First-principles data

a single Ni adatom on Ni(111) under 1.5% of biaxial compression; RPBE; closest Ni separation at the energetically most favourable adsorption site: 2.32 Å; vertical distance above the outermost atom of the clean surface, at the minimum-energy site: 1.83 Å; net Bader charge at the lowest-energy adsorption site: 0.09 e; unsigned Hirshfeld spin moment of the adatom in its ground-state adsorption site: 0.90 μB; hcp versus fcc hollow energy difference, hcp minus fcc: 0.013 eV
single Cu adatom on 1 ML pseudomorphic Ni/Ru(0001); DFT (PBEsol) (remark: the added element's arrangement is assumed); closest Ni separation at the energetically most favourable adsorption site: 2.34 Å; vertical distance above the outermost atom of the clean surface, at the minimum-energy site: 1.70 Å; net Bader charge at the lowest-energy adsorption site: 0.00 e; unsigned Hirshfeld spin moment of the adatom in its ground-state adsorption site: 0.00 μB; hcp versus fcc hollow energy difference, hcp minus fcc: 0.001 eV